{"formula": "Nd2Ru2O7", "sg": "Fd-3m", "case": "no spin", "xc": "r²SCAN", "volume per atom [A^3/atom]": 13}
{"formula": "φ-AgIn₂", "sg": "I4/mcm", "case": "neutral vacancy on the In sublattice (V_In)", "xc": "r²SCAN", "change in net magnetic moment per vacancy [μ_B]": 0.00}
{"formula": "LaBi₁₇Sc₆O₃₆", "sg": "P1", "xc": "r2SCANh", "calculated band gap with SOC [eV]": 3.30, "mass per unit volume [g/cc]": 7.82, "decomposition energy (negative if stable) [meV atom⁻¹]": 71}
{"formula": "Li₆Be₃(BO₃)₄", "sg": "P1̄", "xc": "HSE", "calculated E_gap [eV]": 7.5}